First-principles data

Zr₄CN₃ (No. 139) by DFT-PBEsol (remark: without LO-TO splitting) -> highest Γ-point phonon frequency 575 cm⁻¹
AuNb₄ (No. 12) by DFT-r2SCAN (remark: without LO-TO splitting) -> highest Γ-point phonon frequency 214 cm⁻¹
Cd₃S₂Se (No. 71) by CHGNet 0.3.0 (machine-learned potential) (remark: without LO-TO splitting) -> highest Γ-point phonon frequency 184 cm⁻¹
PtTi₂ (No. 139) by DFT-PBEsol (remark: without LO-TO splitting) -> highest Γ-point phonon frequency 329 cm⁻¹
Ge₂PtS₆ (No. 12) by r²SCAN+rVV10 (remark: without LO-TO splitting) -> highest Γ-point phonon frequency 366 cm⁻¹
Ca₂GeTe₂F₂ (No. 115) by PET-MAD-S 1.6 (machine-learned potential) (remark: without LO-TO splitting) -> highest Γ-point phonon frequency 287 cm⁻¹
GaKS₃ (No. 36) by DFT-r2SCAN (remark: without LO-TO splitting) -> highest Γ-point phonon frequency 466 cm⁻¹
Sc₄ZnP₄S (No. 160) by DFT-r2SCAN (remark: without LO-TO splitting) -> highest Γ-point phonon frequency 404 cm⁻¹
SnHfScN (No. 187) by SevenNet-0 (machine-learned potential) (remark: without LO-TO splitting) -> highest Γ-point phonon frequency 416 cm⁻¹
AlKSbH (No. 160), biaxially strained by +2% in the (0001) plane by DFT-PBEsol (remark: without LO-TO splitting) -> highest Γ-point phonon frequency 1551 cm⁻¹
NbTa₂CN₂ (No. 6), under +3% shear between [100] and [010] by DFT-r2SCAN (remark: without LO-TO splitting) -> highest Γ-point phonon frequency 734 cm⁻¹
LuAl (Pm-3m) by DFT-r2SCAN (remark: without LO-TO splitting) -> highest Γ-point phonon frequency 243 cm⁻¹